compound, system, functional, remark, result
gaseous NbOBr3, name: tribromooxoniobium, ωB97M-V//ωB97X-D3(BJ), not checked against measurements, vertical ionization energy 11.00 eV; adiabatic ionization energy 10.68 eV; vertical electron affinity 2.01 eV; adiabatic electron affinity 2.55 eV; anion vertical detachment energy 2.93 eV
gaseous Mg(OH)(OEt), name: ethoxo(hydroxo)magnesium, PBE0-D3(BJ)//ωB97X-D3(BJ), not checked against measurements, vertical ionization energy 9.22 eV; adiabatic ionization energy 8.84 eV; adiabatic electron affinity 0.47 eV; anion vertical detachment energy 1.21 eV
gaseous Co(CO)3(NO), name: tricarbonyl(nitrosyl)cobalt, r²SCAN-D4//ωB97X-D3(BJ), -, vertical ionization energy 8.84 eV
gaseous MnCl3, name: manganese trichloride, PBE0-D3(BJ)//ωB97X-D3(BJ), not checked against measurements, vertical ionization energy 10.82 eV; adiabatic ionization energy (the cation is rearranged) 10.39 eV; vertical electron affinity 3.80 eV; adiabatic electron affinity 4.48 eV; anion vertical detachment energy 5.06 eV
gaseous InCp, name: (cyclopentadienyl)indium, CCSD(T)//ωB97X-D3(BJ), not checked against measurements, vertical ionization energy 8.48 eV; adiabatic ionization energy 7.88 eV
gaseous Ru(CO)3(PMe3), name: tricarbonyl(trimethylphosphine)ruthenium, ωB97M-V//ωB97X-D3(BJ), not checked against measurements, vertical ionization energy 7.26 eV; adiabatic ionization energy 6.25 eV; vertical electron affinity 0.65 eV; adiabatic electron affinity 1.12 eV; anion vertical detachment energy 1.88 eV
gaseous V(NMe2)2, name: bis(dimethylamido)vanadium, B2GP-PLYP-D3(BJ)//ωB97X-D3(BJ), not checked against measurements; spin-contaminated, vertical ionization energy 6.39 eV; adiabatic ionization energy 5.88 eV
gaseous RhCp(CO)(PMe3), name: carbonyl(cyclopentadienyl)(trimethylphosphine)rhodium, ωB97M-V//ωB97X-D3(BJ), not checked against measurements, vertical ionization energy 6.67 eV; adiabatic ionization energy 6.29 eV
gaseous SnCl2(OH2), name: aquadichlorotin, B2GP-PLYP-D3(BJ)//ωB97X-D3(BJ), not checked against measurements, vertical ionization energy 9.77 eV; adiabatic ionization energy 9.16 eV; vertical electron affinity 0.25 eV; adiabatic electron affinity (the anion is in loosely held pieces) 1.38 eV; anion vertical detachment energy (the anion is in loosely held pieces) 2.08 eV
gaseous SnCl2(PMe3), name: dichloro(trimethylphosphine)tin, r²SCAN-D4//ωB97X-D3(BJ), not checked against measurements, vertical ionization energy 8.13 eV; adiabatic ionization energy 7.77 eV; adiabatic electron affinity 0.80 eV; anion vertical detachment energy 2.08 eV
gaseous Sb(NMe2), name: (dimethylamido)antimony, ωB97M-V//ωB97X-D3(BJ), not checked against measurements; a ground state's spin is unsure, vertical ionization energy 6.96 eV; adiabatic ionization energy 6.85 eV; vertical electron affinity 0.95 eV; adiabatic electron affinity 1.07 eV
gaseous MnI(CO)5, name: pentacarbonyliodomanganese, ωB97M-V//ωB97X-D3(BJ), not checked against measurements; the double hybrid and the other functionals disagree, vertical ionization energy 8.42 eV; adiabatic ionization energy 8.17 eV